{"formula": "a-Zr33.33O66.67", "case": "Pb dopant on a Zr site (Pb_Zr), ⟨…⟩ over sites", "xc": "HSE06 hybrid DFT", "remark": "this method missed its lab check; a learned potential made the glass", "vertical trap level above the valence band edge for q = -2 → -1 [eV]": 1.28, "Ec − E_vert(-2→-1) [eV]": 3.93}